rutile SnO2, In–H defect pair (In_{Sn}–H_{i}), charge 0 by DFT (r2SCAN) (remark: such values missed their lab check, which had only other elements) -> initial-state Sn 3d binding-energy shift from the perfect crystal (one atom 2.6 Å from the defect's centre) 0.17 eV, initial-state Sn 3d binding-energy shift from the perfect crystal (one atom 3.0 Å from the defect's centre, the lower in value of 2 sorts there) -0.01 eV, initial-state Sn 3d binding-energy shift from the perfect crystal (one atom 3.0 Å from the defect's centre, the higher in value of 2 sorts there) 0.24 eV, initial-state Sn 3d binding-energy shift from the perfect crystal (one atom 4.1 Å from the defect's centre) -0.25 eV